SrPt<sub>5</sub>Ge<sub>2</sub> [Immm], (110) facet | r2SCAN meta-GGA | E<sub>vac</sub> − E<sub>F</sub> 3.88 eV
KBa<sub>5</sub>Po(BO<sub>3</sub>)<sub>3</sub> [Iba2] | HSE06 hybrid DFT | calculated bandgap 1.56 eV
Lu<sub>6</sub>Y<sub>4</sub>Te<sub>15</sub> [C2/m] | r2SCAN+D4 | density 6.52 g/cm^3 | E<sub>compound</sub> − E<sub>competing</sub> phases 48 meV/atom
Ti2Ge3Si [Pmma], (001) surface | the study of adsorption in BEEF-vdW (on RPBE's structures) | BEEF-vdW ensemble uncertainty in the H adsorption energy 0.14 eV | BEEF-vdW ensemble uncertainty in the N adsorption energy 0.33 eV | σ<sub>BEEF</sub>-vdW(ΔE<sub>ads</sub>(H) − ΔE<sub>ads</sub>(N)) 0.24 eV
Mn<sub>5</sub>Ga<sub>3</sub>Ge<sub>2</sub> [Cmcm] | r2SCAN meta-GGA | bulk elastic modulus 62 GPa
Ca<sub>3</sub>NTe [Pm-3m], (211) facet | r2SCAN meta-GGA | surface energy γ 0.38 J/m²
Ca<sub>4</sub>MgIr<sub>2</sub>ICl [I4/mcm] | GGA-PBEsol | atomic volume 24.8 Å3/atom
TiCoGe [F-43m], (100) facet | r2SCAN meta-GGA | E<sub>vac</sub> − E<sub>F</sub> 3.60 eV
TaBe2C2 [P-3m1], compare: mixture | RPBE | volume V from the Hammer–Hansen–Nørskov functional (RPBE) 8.76 Å3/atom | E<sub>form</sub> (GGA-RPBE) -0.292 eV/atom
RbBaZrNbO<sub>6</sub> [P4<sub>2</sub>/mmc] | r2SCAN meta-GGA | bulk elastic modulus 174 GPa
Na6BaTi8O20 [R-3] | r2SCAN+U | E<sub>f</sub> -2.98 eV/atom
Cr<sub>2</sub>Ge<sub>3</sub>O<sub>12</sub> [C2/c] | r2SCAN+rVV10 | density 5.14 g/cm^3 | E<sub>compound</sub> − E<sub>competing</sub> phases 100 meV/atom | cohesive energy per atom 4.88 eV/atom
Pb<sub>12</sub>HgZr<sub>11</sub>O<sub>36</sub> [P1], (1-21) facet | r2SCAN meta-GGA (remark: perhaps lowered by a distortion) | surface energy γ 0.82 J/m²
Ca<sub>4</sub>Nb<sub>2</sub>O<sub>9</sub> [P-3c1] | r2SCAN meta-GGA | net magnetization 0.00 μB per atom
CsCa<sub>7</sub>W<sub>8</sub>O<sub>31</sub>F [P1] | r2SCANh | atomic volume 13.6 Å3/atom
HfZr<sub>2</sub>P [P4<sub>2</sub>/n], (100) facet | r2SCAN meta-GGA | surface energy γ 2.02 J/m²